According to MACE-MPA-0+D3(BJ) (machine-learned potential), wurtzite ZnO (112̄0) in #186 (thickness t = 6.6 Å) has a surface energy per unit area of 1.24 J/m².

According to DFT (LDA), GaAlAsBi (112̄0) in #160 (thickness t = 10.5 Å) has a mean distance to the closest neighbouring atom of 2.503 Å, a height difference between the highest and lowest nuclei in the film of 9.420 Å and a minimum interatomic distance of 2.416 Å.

At the PET-OMat-S+D3(BJ) (machine-learned potential) level, Cs₅Sr₂BiSb₂ in #107 shows a volume per atom of 48.6 A^3/atom.

According to HSE06@PBE, alpha-CdSO₄ has a calculated minimum direct band gap of 5.096 eV.